With r2SCAN+rVV10, we obtain for K$_{2}$Y$_{2}$PaSe$_{6}$ (C2/m) a mean Bader basin volume V$_{Bader}$ of K of 22.2 Å3, a mean Bader basin volume V$_{Bader}$ of Y of 15.3 Å3, a mean Bader basin volume V$_{Bader}$ of Pa of 21.3 Å3 and a mean Bader basin volume V$_{Bader}$ of Se of 40.0 Å3.
Calculations on Sr$_{2}$AgZn$_{4}$In$_{3}$ (P$\bar{4}$m2) with r²SCAN yield a maximum ρλ over the transport axes of 20.9 ×10⁻¹⁶ Ω m².
Calculations on Sc$_{2}$Ni$_{3}$Ge$_{5}$ (Cmc2$_{1}$) with r²SCAN yield a Sc 3d PDOS at E$_{F}$ (states/eV/Sc atom) of 0.47, a Ni 3d PDOS at E$_{F}$ (states/eV/Ni atom) of 0.34, a Ge 4s PDOS at E$_{F}$ (states/eV/Ge atom) of 0.070 and a Ge 4p PDOS at E$_{F}$ (states/eV/Ge atom) of 0.18.
Calculations on distrontium silicide (P6$_{3}$/mmc) with r²SCAN yield a Sr 4d PDOS at E$_{F}$ (states/eV/Sr atom) of 0.047 and a Si 3p PDOS at E$_{F}$ (states/eV/Si atom) of 0.018.
Calculations on CrCoIr$_{2}$ (Pmm2) with r²SCAN yield a reflectance (λ = 450 nm) of 64 %, a reflectance (λ = 550 nm) of 65 %, a reflectance (λ = 633 nm) of 67 % and a reflectance (λ = 650 nm) of 67 %.
With r²SCAN, we obtain for La$_{2}$Zn$_{7}$Ge (P$\bar{4}$m2) an Im ε$_{inter}$ at ħω = 0.5 eV of 90, an Im ε$_{inter}$ at ħω = 0.75 eV of 44, an Im ε$_{inter}$ at ħω = 1 eV of 30, an Im ε$_{inter}$ at ħω = 1.25 eV of 19, an Im ε$_{inter}$ at ħω = 1.5 eV of 20 and an Im ε$_{inter}$ at ħω = 2 eV of 22.
Calculations on ZrTi2W (P4/mmm) with r²SCAN yield a principal component of the electric field gradient at the zirconium site of -6.16 ×10²¹ V/m², an asymmetry parameter η of the Zr EFG tensor of 0.00, a modulus of the zirconium nuclear quadrupole coupling e²Qq/h of 26.2 MHz, a highest NQR transition frequency for Zr of 7.86 MHz, a principal component of the electric field gradient at the titanium site of 1.72 ×10²¹ V/m² and an asymmetry parameter η of the Ti EFG tensor of 0.00.
With r²SCAN, we obtain for LaV$_{2}$Fe$_{9}$ (R$\bar{3}$m) an elastic shear modulus of 64.5 GPa, a modulus of elasticity of 165 GPa, a Poisson ratio of 0.28, a calculated density of 7.26 g/cm^3, a B of 125 GPa and a universal elastic anisotropy index of 0.31.
With r²SCAN, we obtain for Y$_{3}$MgRhIr$_{2}$Zn$_{2}$ (Amm2) an Im ε$_{inter}$ at ħω = 0.5 eV of 47, an Im ε$_{inter}$ at ħω = 0.75 eV of 40, an Im ε$_{inter}$ at ħω = 1 eV of 37, an Im ε$_{inter}$ at ħω = 1.25 eV of 40, an Im ε$_{inter}$ at ħω = 1.5 eV of 33 and an Im ε$_{inter}$ at ħω = 2 eV of 20.
Calculations on YMnSi (P4/nmm) with r²SCAN yield a small-sphere absorption in water over the 400–700 nm range of 15 μm²/μm³ and a small-sphere absorption in water over the 700–1350 nm range of 4.4 μm²/μm³.
Calculations on xenon tetrafluoride (P2$_{1}$/c) with r2SCAN with spin–orbit coupling yield a valence-band spin splitting Δ$_{v}$ of 0.00 meV, a valence-band spin-splitting coefficient α of 0.00 eV Å, a CB spin splitting of 0.00 meV and a conduction-band spin-splitting coefficient α of 0.00 eV Å.
Calculations on Tb$_{3}$Ir$_{2}$Ge$_{3}$ (Cmcm) with r²SCAN yield a formation energy from the elements of -1.0 eV/atom.
Calculations on Co4InSn6 (I-42m) with r²SCAN yield a small-sphere absorption in water over the 400–700 nm range of 8.5 μm²/μm³ and a small-sphere absorption in water over the 700–1350 nm range of 4.5 μm²/μm³.
With r²SCAN, we obtain for ZnMo$_{2}$O$_{7}$ (P2$_{1}$) a minimum molybdenum–oxygen bond distance d$_{min}$ of 1.69 angstrom and a minimum zinc–oxygen bond distance d$_{min}$ of 1.90 angstrom.
With r²SCAN, we obtain for Y$_{3}$MnNi$_{8}$ (R3m) a maximum ρλ over the transport axes of 19.7 ×10⁻¹⁶ Ω m² and a spin polarization P of the electric current of -9 %.
With r²SCAN, we obtain for Sr$_{4}$Ag$_{2}$Mn$_{3}$O$_{8}$Se$_{2}$ (I4/mmm) a magnetic moment of 0.6 μ_B/atom.
Calculations on Sr2IrAl2 (R-3m) with r²SCAN yield a color coordinate L* of 76, a redness (a*) of 1, a CIELAB b* of 13 and a CIELAB chroma C* of 14.
Calculations on Ba$_{2}$LaAl$_{2}$Sb$_{4}$ (C2/m) with r2SCAN+rVV10 yield a mean Bader charge on barium atoms of 1.30 e, a mean Bader charge on lanthanum atoms of 1.53 e, a mean Bader charge on aluminum atoms of 1.40 e and a mean Bader charge on antimony atoms of -1.73 e.
Calculations on Y$_{4}$Ni$_{3}$Ir (Pmm2) with r²SCAN (remark: metallic, and in good metals electrons carry most of the heat) yield a B/G ratio of 3.15, a longitudinal sound velocity v$_{L}$ of 4.13 km s⁻¹, a transverse sound velocity of 1.95 km s⁻¹, a mean sound velocity v$_{m}$ of 2.20 km s⁻¹, a characteristic Debye temperature Θ of 239 K and a κ$_{L}$,min of 0.60 W/mK.
Calculations on cesium tetraiodoferrate(III) (Ccce) with r2SCAN+U+rVV10 yield an absolute local spin moment on Fe including SOC of 3.81 Bohr magnetons.
With r²SCAN, we obtain for LaZn$_{2}$ (P6/mmm) an unscreened Drude plasma energy of 4.32 eV, a minimum principal-axis bare plasma energy ħω_p,min of 4.12 eV, a lowest-energy plasmon of 12.25 eV, a plasmonic quality factor −ε$_{1}$/ε$_{2}$ at 633 nm of 0.43, a solar absorptance of an opaque sample of 37 % and a visible light transmission (VLT) through a 10 nm film of 27 %.
Calculations on SrBiMn2O6 (I4mm) with r²SCAN yield a magnetic Curie temperature of 436 K.
With r2SCAN+rVV10, we obtain for Rb$_{2}$AcPaTe$_{4}$ (P2/m) a minimum protactinium–tellurium bond distance d$_{min}$ of 3.20 angstrom, a minimum actinium–tellurium bond distance d$_{min}$ of 3.32 angstrom and a minimum rubidium–tellurium bond distance d$_{min}$ of 3.59 angstrom.
With r2SCAN+rVV10, we obtain for SnNbI$_{6}$ (C2/m) a theoretical E$_{g}$ (direct) of 0.47 eV and a theoretical E$_{g}$ (with SOC) of 0.35 eV.
With r2SCAN+rVV10, we obtain for C26H34N4 (P-1) an electron effective mass m* along a direction tilted 5° from the reciprocal axis a* of 0.96 m_e and an electron effective mass at 4° from the b axis of 6.6 m_e.
Calculations on ZrPd$_{5}$Si (P4/mmm) with r²SCAN yield a Drude plasma frequency of 2.93 eV, a root mean square (RMS) electron velocity on the Fermi surface of 4.64 ×10⁵ m/s, a bulk resistivity × electron mean free path of 33.7 ×10⁻¹⁶ Ω m², a plasma frequency along the direction where it is lowest of 2.76 eV, a maximum plasma energy ħω_p of 3.01 eV and a product of bulk resistivity and mean free path (ρ$_{0λ}$) along the optimal axis of 32.2 ×10⁻¹⁶ Ω m².
Calculations on C$_{13}$H$_{22}$N$_{2}$O$_{2}$ (P$\bar{1}$) with r2SCAN+rVV10 yield a number of electrons in occupied 2p states per N atom of 3.7 and a N 2p-band center vs. VBM (occupied states) of -4.88 eV.
With r²SCAN, we obtain for La5AuIn2 (Pbam) a number of electrons in occupied 5s states per In atom of 1.2, an occupied In 5s band centre relative to E$_{F}$ of -5.21 eV, a number of electrons in occupied 5p states per In atom of 2.2 and an occupied In 5p band centre relative to E$_{F}$ of -1.19 eV.
With r²SCAN, we obtain for NdCuAl (P$\bar{6}$2m) (remark: metallic, and in good metals electrons carry most of the heat) a B/G ratio of 2.21, a longitudinal sound velocity v$_{L}$ of 4.39 km s⁻¹, a transverse sound velocity of 2.33 km s⁻¹, a mean sound velocity v$_{m}$ of 2.60 km s⁻¹, a characteristic Debye temperature Θ of 284 K and a κ$_{L}$,min of 0.67 W/mK.
Calculations on Sr2ZnIrO6 (I4/m) with HSE yield a theoretical E$_{g}$ (direct) of 2.03 eV.
Calculations on C$_{2}$H$_{10}$Ga$_{2}$Ge$_{4}$N$_{2}$O$_{12}$ (P$\bar{1}$) with r2SCAN+rVV10 yield a modulus of the gallium nuclear quadrupole coupling e²Qq/h of 13.5 MHz, a highest NQR transition frequency for Ga of 6.94 MHz, a principal component of the electric field gradient at the carbon site of 3.63 ×10²¹ V/m² and an asymmetry parameter η of the C EFG tensor of 0.42.
With r²SCAN, we obtain for Na2Sr2Zn (I4/mmm) a modulus of the strontium nuclear quadrupole coupling e²Qq/h of 12.6 MHz and a highest NQR transition frequency for Sr of 2.11 MHz.